Computed values

In experiments on Ca1 O3 Ti1 (Pnma), the Debye temperature is 750 K (calorimetric, from low-temperature heat capacity). In experiments on Ca1 O3 Ti1 (orthorhombic, Pnma), the longitudinal speed of sound is 8.84 km/s (polycrystal). In experiments on Ca1 O3 Ti1 (perovskite, Pnma), the Poisson's ratio is 0.25 and the transverse speed of sound is 5.07 km/s (isotropic aggregate value). We ran PET-OMAD-S (machine-learned potential) on Ca1 O3 Ti1 (R-3) and found that its elastic stiffness c44 is 58.04 GPa, its largest normal-mode wavenumber at the simulation cell's Brillouin-zone center is 681.1 1/cm, its Voigt-Reuss-Hill Poisson ratio ν_VRH is 0.310, its longitudinal sound velocity vl (polycrystalline) is 7.697 km s⁻¹, its transverse elastic wave velocity in the polycrystal is 4.036 km s⁻¹ and its elastic Debye temperature θD is 588.4 K.